First-principles data

| formula | symmetry | functional | electronic density of states N(E_F) with SO coupling [per eV per atom] |
|---|---|---|---|
| U3VSb5 | P6_3/mcm | r2SCAN | 0.62 |
| NiPdPtSn | P4/nmm | r2SCAN | 0.51 |